Simulation summary

When the reaction Al(N(CH3)2)* + H* → Al* + HN(CH3)2* on Al/Ru-terminated RuAl(110) is calculated with harmonic transition-state theory on rev-vdW-DF2 (remark: this method missed its lab check on barriers; the saddle is only one stage's, and another may be higher; DFT didn't follow the whole path), the log10(kf/s⁻¹) at 200 °C, per site at unit coverages is -0.8, the log10(kf/s⁻¹) at 300 °C, per site at unit coverages is 1.5, the log10(kf/s⁻¹) at 400 °C, per site at unit coverages is 3.1 and the base-10 logarithm of the per-site reverse rate constant in s⁻¹ at 300 °C and unit coverages is 7.0. When the reaction HCOOH* → HCOO* + H* on Ru(0001) precovered with 3.1 Me-amd per nm² (1.59 nm² cell, Me-amd: N,N'-dimethylacetamidinate) is calculated with harmonic transition-state theory on RPBE//rev-vdW-DF2 (remark: the reactant is unbound in this method, so this means little), the log10(kf/s⁻¹) at 200 °C is 7.5, the log10(kf/s⁻¹) at 300 °C is 8.3 and the log10(kf/s⁻¹) at 400 °C is 8.9.